compound; space group; case; functional; remark; formation energy [eV]
rhombohedral Ba2Pd6AuB; R-3m; neutral antisite Pd on the Au sublattice, 40-atom supercell, referenced to the pure elements; DFT-HSE06; doubtful: it includes the strain energy of another functional's geometry; 0.4